Simulation summary

α-cristobalite SiO₂(101) with 4.9 single Si-OH groups per nm², reaction O-SiMe3* + ZrCp(NMe2)3 → O-Zr(C5H5)(NMe2)2* + SiMe3(NMe2) (inhibitor's displacement; following O-H* + SiMe3(NMe2) → O-SiMe3* + HNMe2; the grafted Si is bonded to one O of the surface), 1.63 nm² cell
functional: rev-vdW-DF2//r2SCAN+rVV10
remark: not checked against measurements; includes a rearrangement after desorption
desorption energy of the gaseous product: -1.08 eV